Simulation summary

wurtzite zinc oxide [P6₃mc, No. 186], Ag_Zn–N_O complex, charge -1, spin 1/2, about C3v symmetry, nucleus: O with 3 Zn at 1.92 to 1.93 Å and 1 Ag at 2.25 Å, 3.59 Å from the atom with the most spin, mean of 3 alike
functional: PBEsol on HSE06 geometries
isotropic ¹⁷O HFCC: -6.42 MHz
¹⁷O anisotropic HFCC A_aniso (A∥ = A_iso + 2A_aniso): -6.34 MHz
electric quadrupole interaction constant eQV_zz/h of O-17: 1.36 MHz
local spin population from Voronoi analysis: 0.039 electrons

corundum (aluminum oxide), F_O–Ge_Al complex, charge +1, spin 1/2, about C1 symmetry, nucleus: O with 3 Al at 1.86 to 1.98 Å and 1 Ge at 2.09 Å, 2.09 Å from the atom with the most spin
functional: PBEsol on HSE06 geometries
remark: this charge is never the stable one
isotropic ¹⁷O HFCC: -51.9 MHz
¹⁷O anisotropic HFCC A_aniso (A∥ = A_iso + 2A_aniso): -13.6 MHz
electric quadrupole interaction constant eQV_zz/h of O-17: 2.43 MHz
local spin population from Voronoi analysis: 0.085 electrons

monoclinic HfO2 [P21/c], Ba on Hf's site next to interstitial F, charge 0, spin 1/2, about C1 symmetry, nucleus: O with 1 O at 1.45 Å, 2 Hf at 2.09 to 2.77 Å and 1 Ba at 2.70 Å, part of the defect, 4.78 Å from the atom with the most spin
functional: DD-PBE0 on HSE06 geometries
remark: a lower, rearranged state exists
isotropic ¹⁷O HFCC: -0.80 MHz
¹⁷O anisotropic HFCC A_aniso (A∥ = A_iso + 2A_aniso): -0.55 MHz
electric quadrupole interaction constant eQV_zz/h of O-17: -20.1 MHz
local spin population from Voronoi analysis: 0.003 electrons

bixbyite indium(III) oxide [Ia-3, No. 206], Al_In–N_O complex, charge +2, spin 1/2, on the In site with 6 O at a mean 2.19 Å, about C1 symmetry, nucleus: O with 1 Al at 1.96 Å and 3 In at 2.17 to 2.22 Å, 2.82 Å from the atom with the most spin
functional: PBEsol on HSE06 geometries
isotropic ¹⁷O HFCC: -9.13 MHz
¹⁷O anisotropic HFCC A_aniso (A∥ = A_iso + 2A_aniso): -4.66 MHz
electric quadrupole interaction constant eQV_zz/h of O-17: -1.15 MHz
local spin population from Voronoi analysis: 0.029 electrons

alpha-quartz silica [P3₂21, No. 154], S_O–Hᵢ complex, charge 0, spin 1/2, about C1 symmetry, nucleus: O with 2 Si at 1.60 to 1.61 Å, 2.4 Å from the atom with the most spin
functional: HSE06
remark: this charge is never the stable one
isotropic ¹⁷O HFCC: -27.2 MHz
¹⁷O anisotropic HFCC A_aniso (A∥ = A_iso + 2A_aniso): -3.66 MHz
electric quadrupole interaction constant eQV_zz/h of O-17: -5.61 MHz
asymmetry parameter η: 0.12
local spin population from Voronoi analysis: 0.022 electrons
l = 0 projected spin population in the atom's PAW sphere: 0.003 electrons

hafnium silicate [I4₁/amd, No. 141], Mn_Hf defect, charge -1, spin 2, about C2v symmetry, nucleus: O with 1 Si at 1.60 Å and 1 Hf at 2.01 Å, 2.58 Å from the atom with the most spin, mean of 2 alike
functional: r²SCAN on HSE06 geometries
remark: in a test radical the isotropic part was over 25% off the all-electron value
isotropic ¹⁷O HFCC: -4.09 MHz
¹⁷O anisotropic HFCC A_aniso (A∥ = A_iso + 2A_aniso): -1.49 MHz

hexagonal lanthana [P-3m1, No. 164], Ge_La–Oᵢ complex, charge +2, spin 1/2, about C1 symmetry, nucleus: O with 1 Ge at 1.77 Å and 3 La at 2.64 to 2.65 Å, 2.71 Å from the atom with the most spin
functional: r²SCAN on HSE06 geometries
remark: in a test radical the isotropic part was over 25% off the all-electron value
isotropic ¹⁷O HFCC: -4.55 MHz
¹⁷O anisotropic HFCC A_aniso (A∥ = A_iso + 2A_aniso): -4.72 MHz

B1 magnesium oxide, B_Mg–Ga_Mg complex, charge +1, spin 1/2, about Cs symmetry, nucleus: O with 1 Ga at 1.96 Å and 4 Mg at 1.99 to 2.12 Å, 2.76 Å from the atom with the most spin, mean of 2 alike
functional: DD-PBE0 on HSE06 geometries
remark: this charge is never the stable one
isotropic ¹⁷O HFCC: -44.5 MHz
¹⁷O anisotropic HFCC A_aniso (A∥ = A_iso + 2A_aniso): -4.66 MHz
electric quadrupole interaction constant eQV_zz/h of O-17: -3.79 MHz
local spin population from Voronoi analysis: 0.042 electrons

ordered Hf₀.₅Zr₀.₅O₂ [Pc, No. 7], Co_Hf defect, polar orthorhombic phase, Hf and Zr in alternate (001) planes, charge -1, spin 2, about C1 symmetry, nucleus: O with 1 Hf at 2.10 Å, 2 Zr at 2.11 to 2.23 Å and 1 Co at 2.22 Å, 2.22 Å from the atom with the most spin
functional: HSE06
isotropic ¹⁷O HFCC: -9.19 MHz
¹⁷O anisotropic HFCC A_aniso (A∥ = A_iso + 2A_aniso): -3.62 MHz
electric quadrupole interaction constant eQV_zz/h of O-17: -1.05 MHz
asymmetry parameter η: 0.68
local spin population from Voronoi analysis: 0.076 electrons
l = 0 projected spin population in the atom's PAW sphere: 0.005 electrons

rutile germania, Cu_Ge defect, charge +1, spin 2, about C2v symmetry, nucleus: O with 3 Ge at 1.89 to 1.90 Å, 3.43 Å from the atom with the most spin, mean of 4 alike
functional: HSE06
isotropic ¹⁷O HFCC: -0.71 MHz
¹⁷O anisotropic HFCC A_aniso (A∥ = A_iso + 2A_aniso): -1.41 MHz
electric quadrupole interaction constant eQV_zz/h of O-17: 7.80 MHz
asymmetry parameter η: 0.18
local spin population from Voronoi analysis: 0.028 electrons
l = 0 projected spin population in the atom's PAW sphere: 0.001 electrons

IGZO [P2/m, No. 10], Ga_Zn–Li_Zn complex, Ga and Zn ordered in rows, charge +1, spin 1/2, about C1 symmetry, nucleus: O with 2 Ga at 1.85 to 2.12 Å and 2 Zn at 2.05 to 2.06 Å, 2.62 Å from the atom with the most spin
functional: r²SCAN on HSE06 geometries
remark: in a test radical the isotropic part was over 25% off the all-electron value
isotropic ¹⁷O HFCC: -9.21 MHz
¹⁷O anisotropic HFCC A_aniso (A∥ = A_iso + 2A_aniso): -14.4 MHz

rutile tin dioxide, F_O–N_O complex, charge +1, spin 1/2, about C2v symmetry, nucleus: O with 3 Sn at 2.07 Å, 2.94 Å from the atom with the most spin, mean of 4 alike
functional: DD-PBE0 on HSE06 geometries
isotropic ¹⁷O HFCC: -0.17 MHz
¹⁷O anisotropic HFCC A_aniso (A∥ = A_iso + 2A_aniso): -1.56 MHz
electric quadrupole interaction constant eQV_zz/h of O-17: 6.39 MHz
local spin population from Voronoi analysis: 0.006 electrons

monoclinic zirconium dioxide [P2₁/c, No. 14], C_O–Ti_Zr complex, charge +1, spin 1/2, on the O site with 3 Zr at a mean 2.09 Å, about C1 symmetry, nucleus: O with 3 Zr at 2.04 to 2.15 Å, 2.85 Å from the atom with the most spin
functional: DD-PBE0 on HSE06 geometries
remark: this charge is never the stable one
isotropic ¹⁷O HFCC: -13.8 MHz
¹⁷O anisotropic HFCC A_aniso (A∥ = A_iso + 2A_aniso): -4.38 MHz
electric quadrupole interaction constant eQV_zz/h of O-17: 0.67 MHz
local spin population from Voronoi analysis: 0.033 electrons

β-gallium(III) oxide, N_O–Zn_Ga complex, charge +3, spin 1/2, on the Ga site with 4 O at a mean 1.84 Å and the O site with 3 Ga at a mean 1.91 Å, about Cs symmetry, nucleus: O with 3 Ga at 1.81 to 1.95 Å, 3.04 Å from the atom with the most spin
functional: r²SCAN on HSE06 geometries
remark: in a test radical the isotropic part was over 25% off the all-electron value
isotropic ¹⁷O HFCC: -5.02 MHz
¹⁷O anisotropic HFCC A_aniso (A∥ = A_iso + 2A_aniso): -1.93 MHz

cubic yttria [Ia-3, No. 206], Zn_Y defect, charge +1, spin 1, on the Y site with 6 O at a mean 2.28 Å, about C2 symmetry, nucleus: O with 3 Y at 2.26 to 2.36 Å, with the most spin, mean of 2 alike
functional: DD-PBE0 on HSE06 geometries
remark: a lower, rearranged state exists
isotropic ¹⁷O HFCC: -21.4 MHz
¹⁷O anisotropic HFCC A_aniso (A∥ = A_iso + 2A_aniso): -61.9 MHz
electric quadrupole interaction constant eQV_zz/h of O-17: -15.2 MHz
local spin population from Voronoi analysis: 0.844 electrons

anatase titanium dioxide, Al_Ti–F_O complex, charge +1, spin 1/2, about C1 symmetry, nucleus: O with 1 Al at 1.94 Å and 2 Ti at 2.07 to 2.28 Å, with the most spin
functional: r²SCAN on HSE06 geometries
remark: a lower, rearranged state exists; in a test radical the isotropic part was over 25% off the all-electron value
isotropic ¹⁷O HFCC: -99.5 MHz
¹⁷O anisotropic HFCC A_aniso (A∥ = A_iso + 2A_aniso): -123 MHz